Calculated properties

LDA run on hexagonal zirconium aluminum phosphide (Zr6Al2P) (space group P-62m), (10-10) slab, film thickness 19.5 Å (remark: doubtful: it includes the strain energy of another functional's geometry) finished: surface energy per unit area = 1.96 J/m2